formula & system & functional & remark & mean cation–anion relative polar displacement along the plane normal in the bulk [Å] \\
\hline
ferroelectric o-phase (Pca21) ZrO$_2$ (001) layer between two grounded Au (111) contacts & monodomain ferroelectric 8 cation layers thick, fcc Au strained to be commensurate with it, sharp interfaces, zero of polarization at cubic fluorite & r2SCAN+rVV10 & not checked against measurements & 0.29 \\
a shorted capacitor of tetragonal (P4mm) BaTiO3 (001) between V(001) electrodes & 17 cation planes thick, ending in BaO, bcc V strained to fit the film, started as one domain, polarity named as it started & r2SCAN+rVV10 & not checked against measurements & 0.14 \\
short-circuited thin-film capacitor of (001)-oriented P4mm PbTiO$_3$ contacted by the NbO$_2$ planes of two SrNbO$_3$(001) electrodes & 17 cation planes thick, ending in PbO, cubic perovskite SrNbO3 strained to fit the film, started as one domain, polarity named as it started & r2SCAN+rVV10 & not checked against measurements & 0.41 \\